DFT results

With PBE+D3, we obtain for PbGeF<sub>8</sub> [C2/m] (remark: doubtful) a hole eff. mass (directional harmonic avg.) of 8.066 m0.
With AM05, we obtain for BaZnF4 [Cmc21] (remark: doubtful) a hole eff. mass (directional harmonic avg.) of 2.696 m0.
Calculations on WMoS4 [Pm] (-0.5% biaxial strain in the (001) plane) with GFN1-xTB (tight binding) yield a hole eff. mass (directional harmonic avg.) of 0.766 m0, an E<sub>strain</sub> of 0.574 meV/atom and an average in-plane stress (tensile positive) of -1.084 GPa.
With BLYP, we obtain for a 2D slab of W<sub>3</sub>S<sub>5</sub>Se (remark: doubtful) a hole eff. mass (directional harmonic avg.) of 0.444 m0.
Calculations on Li<sub>4</sub>NCl [R-3m] ((0001) plane strained biaxially by -2%) with GGA-PBEsol (remark: doubtful) yield a hole eff. mass (directional harmonic avg.) of 0.991 m0.
With vdW-DF, we obtain for MgCd<sub>2</sub>Se<sub>3</sub> [P2<sub>1</sub>] (-0.5% uniaxial strain parallel to [010]) a hole eff. mass (directional harmonic avg.) of 0.374 m0.
Calculations on a 2D slab of HgCl<sub>2</sub> (mercury dichloride) with GGA-PBEsol yield a hole eff. mass (directional harmonic avg.) of 1.334 m0.
With GGA-PBEsol, we obtain for zinc blende boron monophosphide [F-43m] a hole eff. mass (directional harmonic avg.) of 0.277 m0.
Calculations on ordered ZnS<sub>0.5</sub>Te<sub>0.5</sub> [R3m] with GGA-PBE (remark: doubtful: the gap is so narrow that the bands may be inverted) yield a hole eff. mass (directional harmonic avg.) of 0.187 m0.
Calculations on Li2FCl [P4/mmm] with MS2 (remark: doubtful) yield a hole eff. mass (directional harmonic avg.) of 0.983 m0.
Calculations on In2GaAlO6 [P-6m2] (-2.25% biaxial strain in the (0001) plane, other dimensions held) with PBE+D3 (remark: doubtful) yield a hole eff. mass (directional harmonic avg.) of 2.044 m0.
Calculations on Ag<sub>6</sub>ScAl<sub>5</sub>O<sub>12</sub> [P-31m] with r²SCAN (remark: doubtful) yield a hole eff. mass (directional harmonic avg.) of 4.410 m0.